Simulation summary

We ran PBEsol on GaCr<sub>12</sub>N<sub>6</sub> [R-3, no. 148] and found that its bulk modulus is 258 GPa.